Crystal  Functional  Remark  Energy of dissociation at 0 K [eV]
fragmentation of gas-phase TiCl4(CO)⁺ to CO⁺ and neutral TiCl4  ωB97M-V//ωB97X-D3(BJ)  not checked against measurements  3.73
gas-phase dissociation SeBr(NH2)⁻ (in loosely held pieces) → SeBr + NH2⁻  ωB97M-V//ωB97X-D3(BJ)  not checked against measurements  3.71